First-principles data

We ran PBE0-D3(BJ) on gaseous Mg(acac)2(thf) (acac: acetylacetonato, thf: tetrahydrofuran) and found that its μ is 2.97 D, its energy of the highest-lying occupied molecular orbital is -6.15 eV, its calculated HOMO–LUMO gap is 5.32 eV, its E_ZPVE is 907.2 kJ mol⁻¹, its S⦵(298 K) is 682 J/(mol K) and its harmonic vibrational frequency of the most intense IR band is 1665 cm⁻¹.
When a Cu_Ga center in corundum-type gallia (in the growth that favours it most, with chemical potentials relative to the elements of -0.47 eV for Cu and -3.53 eV for Ga) is calculated with r2SCAN with HSE06 band edges (remark: not checked against measurements), the defect formation energy ΔHD,q (q = +2, EF = EV) is -0.73 eV, the defect formation energy ΔHD,q (q = +1, EF = EV) is -0.06 eV, the defect formation energy ΔHD,q (q = 0, EF = EV) is 0.90 eV, the defect formation energy ΔHD,q (q = -1, EF = EV) is 3.67 eV, the defect formation energy ΔHD,q (q = -2, EF = EV) is 8.15 eV and the formation energy (EF = Eg/2) is 0.90 eV.
When the aqueous-phase germanium–silicon bond oxidation of Ge(OSiH3)2(SiH3)-SiH3 (a model cluster for SiGe covered by its native oxide) with peracetic acid as the oxidizer (3 further explicit waters, etchant at 1 mol/L, an alternative to the lowest path found, one-step oxidation) is calculated with PBE0-D3(BJ)/SMD//B3LYP-D4 (remark: this method missed its lab check; ωB97M-V's barriers for Ge and SiGe are far above those from measured etch rates), the overall free-energy barrier ΔG‡ (25 °C, largest climb from the reactants or any earlier minimum) is 78.7 kJ mol⁻¹.
We ran transition-state theory on r2SCAN+rVV10 on the reaction Ru(tmm)(CO)3 → Ru(tmm)(CO)2* + CO* (Ru(tmm)(CO)3 = tricarbonyl(trimethylenemethane)ruthenium) at a full inhibitor layer of ethanethiol (bound by EtSH → C2H5S* + ½ H2; 5.0 per nm²), less one molecule per cell, on bare TiN(100) (1.78 nm² cell, gas at 10 Pa) (remark: not checked against measurements; a higher saddle may lie on the way; from a constrained structure, not a true saddle; with estimated vibrations) and found that its log10(ν / s⁻¹) of the reaction out of the adsorbed state at 250 °C is 13.1 and its log10 of the rate constant from the adsorbed state in s⁻¹ at 250 °C is -10.1.
We ran rev-vdW-DF2 on the elementary step AlHF* → AlF* + H* on the Al-terminated (110) surface of γ-TiAl (remark: this method puts whole depositions too far uphill) and found that its reaction energy for separately adsorbed reactants and products is -0.39 eV.
We ran r²SCAN on interstitial O in a metal/insulator/metal stack of amorphous SiO2 between Mo(110) electrodes, with 1.8 more O per nm² (1.2 Å from the electrode's outer plane at interface 1, 8.9×10¹³ per cm²) (remark: one site in one model) and found that its ΔN_Bader of the electrode due to the defect (positive for electrons gained) is -1.04, its d(O–Mo), shortest bond of the O atom is 2.01 angstrom and its qB(O), the net Bader charge is -1.10 e.
We ran rev-vdW-DF2 on the Cu_4 cluster on α-cristobalite SiO2(101) (2.4 OSiMe3/nm², 2.4 OH/nm²) (unreacted with the surface) (remark: the same calculation in r2SCAN+rVV10 missed its lab check; may include a change of the surface itself; an atom lies within the surface; the flat form isn't level) and found that its energy of the heaped or upright form less the flat-lying form is -0.33 eV.
We ran one-shot HSE06 on r2SCAN+rVV10 orbitals and geometries on an isolated slab with 5 metal-atom layers built from bulk P21/c Hf0.5Zr0.5O2 in the (110) orientation (Hf and Zr in alternate planes, bare) (remark: this method missed its lab check; the k-mesh can miss a band edge) and found that its bulk-referenced ionization potential on the side with the higher vacuum level is 6.99 eV and its ionisation energy I from bulk Ev at the face with lower E_vac is 6.89 eV.
When the reaction Ru(C2H5)F4* + H* → RuF4* + C2H6* on Al-terminated RuAl(100) is calculated with r2SCAN+rVV10//rev-vdW-DF2 (remark: the same calculation in rev-vdW-DF2 missed its lab check; the saddle is only one stage's, and another may be higher; a much lower path may exist; DFT didn't follow the whole path), the activation barrier from reactants adsorbed at infinite separation is 1.18 eV.
When the reaction Co(iPr-amd)2(g) + 2/3 Si3H8(g) → CoSi2(s) + 2 CH3CCH(g) + 4 CH3CN(g) + C2H4(g) + 23/3 H2(g) (iPr-amd: N,N'-diisopropylacetamidinate) is calculated with ωB97M(2) with measured sublimation enthalpies and rev-vdW-DF2's formation energy of the solid (remark: the same calculation in ωB97M-V missed its lab check), the heat of reaction at 298 K (ΔH) is 7.18 eV.
When the removal of one surface atom as InF3(g) on fluorinated bixbyite In2O3(111), with 3.4 bridging F per nm², after replacing 3.4 O per nm² by 2 F each (1.78 nm² cell) is calculated with RPBE//r2SCAN+rVV10 (remark: not checked against measurements; a rebuilt layer, which a real surface needn't reach; an upper bound), the removal energy of the most easily removed site found, with surface species providing any ligands is 2.47 eV.
We ran ωB97M-V//ωB97X-D3(BJ) on the gas-phase dissociation Al(CH2Ph)Cl2⁺ → Al(CH2Ph)Cl⁺ (rearranged) + Cl (remark: not checked against measurements) and found that its ΔE_diss(0 K) is 3.19 eV.